compound, case, method, remark, site-projected s spin magnetisation (PAW sphere) [electrons], α minus β p-electron population in the atom's PAW sphere [electrons], d contribution to the atomic spin moment inside the PAW sphere [electrons]
InGaZnO₄ in the amorphous state, "Zn atom (neighbours O at 1.99, 1.99, 1.99 and 2.00 Å; nearest metal Zn at 2.81 Å; 4.59 Å from the defect) at an O vacancy (charge +1; the missing O was bonded to 1 In, 1 Ga and 2 Zn; nearest metals Ga at 1.9 Å, Zn at 2.3 Å, In at 2.4 Å, Zn at 2.4 Å and In at 3.6 Å)", HSE06 on r2SCAN geometries, a learned potential made the glass; it may ionize in a larger cell; this form is never the stable one in HSE06, 0.004, 0.003, 0.001